Formula & Symmetry & System & Method & Remark & Result \\
\hline
two-atom system of uncharged Sn and Tl in free space & - & lowest electronic state found, relative to the separated-atom limit & scalar-relativistic LDA & not checked against measurements & two-body interaction energy at 0.4 Å separation 8753.1 eV; two-body interaction energy at 0.45 Å separation 6124.5 eV; two-body interaction energy at 0.5 Å separation 4439.0 eV; two-body interaction energy at 0.6 Å separation 2497.1 eV; two-body interaction energy at 0.7 Å separation 1446.2 eV; two-body interaction energy at 0.8 Å separation 864.3 eV \\
GaN(10-10) surface with every top-layer Ga capped by one NH2 and every top-layer N capped by one H & - & reaction N-H* + HfCl4 → N-HfCl3* + HCl (first ligand exchange), slab model with a 0.99 nm² lateral cell & transition-state theory on rev-vdW-DF2//r2SCAN+rVV10 & r2SCAN+rVV10 missed its lab check on barriers; a higher saddle may lie on the way; the products lie above the transition state & log10 of the rate constant in s⁻¹ from the adsorbed state at 100 °C 1.2; log10 of the rate constant in s⁻¹ from the adsorbed state at 200 °C 3.6; log10 of the rate constant in s⁻¹ from the adsorbed state at 300 °C 5.1; log10 of the rate constant in s⁻¹ from the adsorbed state at 400 °C 6.2 \\
TiN(001)/a-Al2O3/TiN(001) stack & - & Al atom (bonded to 5 O at 1.80 to 2.06 Å and 1 N at 2.06 Å; 2.1 Å into the amorphous Al2O3 from the electrode's outer plane) in a stack & PBEsol ΔSCF on r2SCAN geometries & atoms' shifts narrowly missed their lab check; one small model of the interface; the stack has a lower, rebuilt form; the shift's zero is unsure by a few tenths of an eV; the frozen core made Al's shifts 12% off in test molecules & Al 2p peak shift toward higher binding energy from the average position in a-Al2O3 at 3 to 5.5 Å from the metal surface -0.91 eV; initial-state Al 2p CLS relative to the average line 3 to 5.5 Å into the amorphous Al2O3 from the metal -0.53 eV; Al 2p final-state shift vs. the mean BE in a-Al2O3 at 3–5.5 Å from the metal -0.38 eV \\
wurtzite-type GaN with scandium substituted on 50% of the cation sites & - & (0001) film, ε_xx = ε_yy = -2%, single SQS cell (Ga24Sc24N48) & DFT (PBEsol) & not checked against measurements & a lattice parameter 3.313 Å; lattice constant c 5.253 Å \\
3C-SiC & F-43m & Al on C's site, charge +1, 2 unpaired electrons, no free-carrier scattering & PBEsol (partly with r2SCAN force constants) + T-matrix and Boltzmann transport & the same calculation in r2SCAN missed its lab check on dopants that give free carriers; the defect's scattering is probably a little low; leaves out scattering by the defect's spin or reorientation; may not be converged in the phonon mesh; rough, as its electronic state depends on the k-points; sensitive to a small gap between the defect's levels & defect concentration at which κ_latt(300 K) is 10% below its defect-free value 1.5e+18 cm^-3; defect concentration at which κ_latt(300 K) is 50% below its defect-free value 3.4e+19 cm^-3 \\
fluorite-type CoSi2 & Fm-3m & Mg on Co's site next to a vacancy of Co, in the lowest form on its migration path & DFT (PBEsol) & not checked against measurements & lowest eigenvalue of the elastic dipole tensor (positive for lattice expansion) 4.8 eV; middle principal value of the elastic dipole tensor P_ij (positive = expands the crystal) 13.5 eV; maximum eigenvalue of the elastic dipole tensor P_ij (positive = expansive) 14.2 eV \\
Si(100)-(2×1):Cl with one Cl per dimer atom & - & etch step (*Si)2(*SiCl)Si• + COF2(g) → (*Si)2(*SiCl)SiF + COF(g) (the dangling bond taking F from COF2), simulation box with 1.18 nm² in-plane area & transition-state theory on HSE06-D3(BJ)//r2SCAN+rVV10 & this method missed its lab check on barriers; semilocal DFT tends to lower or remove radicals' barriers & decadic logarithm of the barrier-crossing frequency per vacant site in s⁻¹ from the gas at 1 Torr and 25 °C -17.6; decadic logarithm of the barrier-crossing frequency per vacant site in s⁻¹ from the gas at 1 Torr and 250 °C -8.6; decadic logarithm of the barrier-crossing frequency per vacant site in s⁻¹ from the gas at 1 Torr and 600 °C -3.6 \\
Cl atom elimination from WOCl3 upon gas-phase electron capture to leave the WOCl2⁻ anion & - & - & CCSD(T)//ωB97X-D3(BJ) & not checked against measurements; some of this molecule's thresholds have a large triples correction & thermochemical onset at 0 K 1.67 eV \\